Calculated properties

At the harmonic transition-state theory on optB88-vdW//rev-vdW-DF2 level, the cleavage of adsorbed SiH4 to adsorbed SiH3 plus adsorbed H on Ru/Si-terminated CsCl-type RuSi(110) precovered to 3.1 PF3 per nm² (0.97 nm² cell) (remark: the same calculation in rev-vdW-DF2 missed its lab check on clean surfaces' barriers) shows a log10 k_fwd (s⁻¹) at 200 °C of 10.5, a log10 k_fwd (s⁻¹) at 300 °C of 11.0, a log10 k_fwd (s⁻¹) at 400 °C of 11.3, a base-10 logarithm of the per-site reverse rate constant in s⁻¹ at 300 °C and unit coverages of 9.1 and a log10 of the reactive uptake coefficient at 300 °C, excluding site blocking by the layer of 0.0.
At the harmonic transition-state theory on r2SCAN+rVV10//rev-vdW-DF2 level, the reaction Hf(cyclo[CCHCHCHCH])(NH)Cl* → Hf(cyclo[CCHCHCHCH])Cl* + NH* on Hf/N-terminated HfN(100) (remark: the same calculation in rev-vdW-DF2 missed its lab check on barriers) shows a log10 k_fwd (s⁻¹) at 200 °C of -9.1, a log10 k_fwd (s⁻¹) at 300 °C of -5.3, a log10 k_fwd (s⁻¹) at 400 °C of -2.6 and a base-10 logarithm of the per-site reverse rate constant in s⁻¹ at 300 °C and unit coverages of 8.4.